With optB88-vdW, we obtain for C₂CaMn₂ (Fddd, no. 70) (magnetic moments reversed on every other (010) plane) a magnetic moment per atom of 0.00 μ_B/atom.

Calculations on Co₈NiPt (P3m1, no. 156) with EAM (force field) yield an elastic tensor component C44 of 61.37 GPa, a νH of 0.353, a longitudinal wave velocity of the polycrystalline aggregate of 5.023 km/s, a polycrystalline transverse sound velocity of 2.397 km/s and a Debye temperature from elastic wave velocities of 355.8 K.

Calculations on Al₆CaSc (P4/mmm, no. 123) (+1.5% (001) biaxial strain) with OFR2 yield an average DOS within approximately ±0.2 eV of the Fermi level of 0.353 states/eV per atom.

Calculations on BaCu₃Mg₂ (P4/mmm, no. 123) with HSE06 (remark: without LO-TO splitting) yield a highest optical phonon frequency at Γ of 260 cm⁻¹.

Calculations on LaFe3Ge2 (P63/mmc) (spins ferromagnetic) with LDA (remark: doubtful: the result may owe much to the strain of another method's geometry) yield a magnetic moment per atom of 0.82 μ_B/atom.

Calculations on Al₂CuTi (P4/mmm, no. 123) (with the lattice vectors of TiPtAl₂) with M06-SX yield an average DOS within approximately ±0.2 eV of the Fermi level of 0.269 states/eV per atom and an average Fermi velocity of 7.232 10⁵ m/s.

Calculations on A-La₂O₃ (sheared by +5.4% between the [11-20] and [1-100] axes) with WC yield a strain energy of 6.858 meV/atom and a shear stress τ of 2.529 GPa.

Calculations on rock-salt InN (with the lattice vectors of HfN) with rev-vdW-DF2 yield a νH of 0.292, a longitudinal wave velocity of the polycrystalline aggregate of 7.248 km/s, a polycrystalline transverse sound velocity of 3.930 km/s and a Debye temperature from elastic wave velocities of 579.8 K. Measurements on unstrained InN (wurtzite, P63mc) find a Debye temperature of 660 K (calorimetric, calorimetry).

Calculations on ReS₂Se₄Sn₂ (P3m1, no. 156) with r2SCAN+rVV10 yield a formation enthalpy of -0.11 eV atom⁻¹.

With PBEsol, we obtain for Ag₂CaGa₄Y (Amm2, no. 38) a theoretical band-gap energy of 0.00 eV.

With PBEsol, we obtain for Ba₂BiO₆Sc (R-3, no. 148) (with the lattice vectors of Pb₂ScBiO₆) (remark: doubtful) a direction-averaged hole mass mh (harmonic mean) of 2.363 m0.

Calculations on O₆Ru₂Sr (P6₃/mcm, no. 193) with r2SCAN yield a K0 of 105 GPa.

Calculations on As₂NiPdY₂ (Pmc2₁, no. 26) with PBEsol+DMFT yield a theoretical band-gap energy of 0.00 eV.

Calculations on L10 FePd (P4/mmm, no. 123) with LDA yield a magnetic moment per atom of 1.59 μ_B/atom. As measured, FePd (disordered fcc, Fm-3m) has a saturation moment per atom of 1.5 μB (298 K, atomically disordered).

Calculations on Br₆MgV (R-3, no. 148) (-3% (0001) biaxial strain) with HSEsol yield a magnetic moment per atom of 0.12 μ_B/atom.

With HSE06, we obtain for Au₅In (R32, no. 155) an atomic volume of 18.1 Å³ per atom.